Computed values

the product complex of the gas-phase ligand exchange Rh(CH3)3F3 + Al(CH3)3 → Rh(CH3)4F2 + Al(CH3)2F, doublet / ωB97X-D3(BJ) / Al-F distance (bond that the reaction forms): 1.80 Å / Al-F Mayer bond order (bond that the reaction forms): 0.59
reactant complex for gas-phase abstraction from AlF3 by GeH3 to give AlF2 and GeH3F, spin doublet / ωB97X-D3(BJ) / Al-F distance (bond that the reaction breaks): 1.65 Å / Al-F Mayer bond order (bond that the reaction breaks): 1.09 / Ge-F distance (bond that the reaction forms): 3.37 Å / Ge-F Mayer bond order (bond that the reaction forms): 0.00